Simulation summary

- a-SiO2 with F coverage of 4.1 nm⁻², C atom (bonded to 2 H and 2 C; C-C 1.52 to 1.53 Å) of intact adsorbed BuPO3H2, adsorbed at a surface density of 0.69 × 10¹⁴ per cm²: HSE06 ΔSCF on r2SCAN+rVV10 geometries (remark: its lab check passed, but had no case like this; one small patch, and a learned potential made the glass; the surface is metastable, as it has a lower form) core-level C 1s binding energy (from the vacuum level of the adsorbate-free surface, calibrated to one measured line) 291.33 eV
- fluorinated monoclinic HfO2(001), with 7.6 bridging F per nm², C atom (bonded to O and 2 C, and to O of the surface) of intact adsorbed hexafluoroacetylacetone (enol), coverage 0.95 per nm²: r2SCAN ΔSCF on r2SCAN+rVV10 geometries (remark: its lab check passed, but had no case like this; one of several forms of this termination; the surface is metastable, as it has a lower form; at best metastable, as a reacted form is lower) core-level C 1s binding energy (from the vacuum level of the adsorbate-free surface, calibrated to one measured line) 294.73 eV